Computed values

r²SCAN on HSE06 geometries predicts that Au at the Si position in zinc-blende Si<sub>0.5</sub>Ge<sub>0.5</sub> (an ordered alloy, charge 0, spin 1/2, about Cs symmetry, nucleus: Au with 4 Ge at 2.43 to 2.51 Å, part of the defect, 2.5 Å from the atom with the most spin) (remark: transition-metal guests' couplings missed their lab check; not the lowest state that a search found; the ground state is unsure; sensitive to the k-mesh; rough, as it's sensitive to the k-mesh; the orbital term is left out, and may be large) has an isotropic ¹⁹⁷Au hyperfine coupling a of -36.1 MHz and an axial ¹⁹⁷Au hyperfine coupling b (A∥ = a + 2b) of -16.4 MHz. DD-PBE0 on HSE06 geometries gives Au at the Si position in beta-SiC (3C polytype, charge 0, spin 3/2, about Td symmetry, nucleus: Au with 4 C at 2.12 to 2.13 Å, part of the defect and with the most spin) (remark: transition-metal guests' couplings missed their lab check; the orbital term is left out, and may be large) an isotropic ¹⁹⁷Au hyperfine coupling a of -64.3 MHz and an axial ¹⁹⁷Au hyperfine coupling b (A∥ = a + 2b) of 0.00 MHz. DFT-HSE06 gives Au at the Sn position in rutile SnO<sub>2</sub> (P4<sub>2</sub>/mnm) (charge 0, spin 1/2, about C2h symmetry, nucleus: Au with 6 O at 2.01 to 2.20 Å, part of the defect and with the most spin) (remark: transition-metal guests' couplings missed their lab check; the orbital term is left out, and may be large) an isotropic ¹⁹⁷Au hyperfine coupling a of -90.3 MHz and an axial ¹⁹⁷Au hyperfine coupling b (A∥ = a + 2b) of 19.1 MHz. DFT-HSE06 gives an Au interstitial in wurtzite GaN (P6<sub>3</sub>mc) (charge +2, spin 1/2, about Cs symmetry, nucleus: Au with 2 N at 1.90 to 2.08 Å and 2 Ga at 2.33 to 2.42 Å, part of the defect, 1.9 Å from the atom with the most spin) (remark: transition-metal guests' couplings missed their lab check; the orbital term is left out, and may be large) an isotropic ¹⁹⁷Au hyperfine coupling a of -66.5 MHz and an axial ¹⁹⁷Au hyperfine coupling b (A∥ = a + 2b) of -5.52 MHz. DD-PBE0 on HSE06 geometries gives Au on Al's site in wurtzite AlN (P63mc) (charge 0, spin 1, about C1 symmetry, nucleus: Au with 4 N at 2.11 to 2.18 Å, part of the defect and with the most spin) (remark: transition-metal guests' couplings missed their lab check; the orbital term is left out, and may be large) an isotropic ¹⁹⁷Au hyperfine coupling a of -103 MHz and an axial ¹⁹⁷Au hyperfine coupling b (A∥ = a + 2b) of -6.04 MHz.